DFT results

rev-vdW-DF2 gives CH3 adsorbed on the Rh(111) surface precovered with 3.0 × 10^14 CH2CHCH2/cm² (slab area 1.01 × 10⁻¹⁴ cm² per cell) a shortest bond from adsorbate C to surface Rh of 2.09 Å and a C-H bond length within the adsorbate of 1.10 Å.